Compound, Symmetry, Case, Functional, Remark, ΔH_f [eV per atom], lab value
ScInGe2O7, C2, -, PBE, -, -2.05, -
HfZrSi2S2, Imma, -, PET-MAD-S 1.6+D3(BJ) (machine-learned potential), -, -1.41, -
ordered SnSe1.25S0.75, #8, -, PBE, -, -0.35, -
ordered Sn0.5Si0.5O2, #88, -, SevenNet-0+D3(BJ) (machine-learned potential), -, -2.18, -
NbW2S4Se2, #8, -, r2SCAN+rVV10, doubtful: it includes the strain energy of another functional's geometry, -0.96, -
Sc3AlInN5, Cm, -, r2SCAN, -, -1.52, -
Lu2AlGaO6, #146, -, PBE, doubtful: it includes the strain energy of another functional's geometry, -2.86, -
PdNb2S6, #12, "two-dimensional structure, 1 layer", PET-OMAD-S (machine-learned potential), doubtful: it includes the strain energy of another functional's geometry, -0.88, -
trigonal potassium germanium fluoride, -, -, PET-MAD-S 1.6 (machine-learned potential), -, -3.02, formation enthalpy = -2603 kJ/mol (298 K)
zinc-blende AlP, F-43m, -, RPBE+D3, -, -0.65, "formation enthalpy = -164.4 kJ/mol, or -0.8519 eV/atom (zincblende, 298.15 K)"
ordered Hf0.5Zr0.5C, #166, -, LDA, doubtful: it includes the strain energy of another functional's geometry, -1.03, -
PdPt3Ge2Si2, #6, -, r2SCAN, doubtful: it includes the strain energy of another functional's geometry, -0.54, -
BaZn2Ga2, #129, -, PBE, -, -0.33, -
HfSeTe, #156, -, LDA, doubtful: it includes the strain energy of another functional's geometry, -1.07, -
HfPbSi4N8, #1, -, PBE, doubtful, -0.54, -
Ta2S5, #59, -, WC, doubtful: it includes the strain energy of another functional's geometry, -0.75, -